[DFT-PBEsol] BaMgO2 (Pnma, #62), (001) slab, 12.0-Å-thick slab: electron affinity = 1.94 eV
[r²SCAN+D3(BJ)] Hf2Ti2SnS10 (C2/m, #12), sheet, 1L: electron affinity = 5.68 eV
[DFT-PBEsol] KAuS3 (C2/c), (001) surface, 13.8 Å film: electron affinity = 3.23 eV
[hybrid DFT (HSE06)] MgZn4Se4Te (Imm2, #44), (010) slab, 6.1-Å-thick slab: electron affinity = 3.38 eV
[DFT-PBEsol] BaCaZn2Ge2 (P-3m1, #164), (11-20) slab, 8.7-Å-thick slab: electron affinity = 2.84 eV
[DFT (r2SCAN)] CaSn2Te3 (P-3m1), (10-10) surface, 11.6 Å film: electron affinity = 4.12 eV
[DFT-PBEsol] pyrite-type iron ditelluride, (001) slab, 15.4-Å-thick slab: electron affinity = 4.63 eV
[MVS] BaNiAuP (P4/nmm), (100) surface, 3.9 Å film: electron affinity = 4.28 eV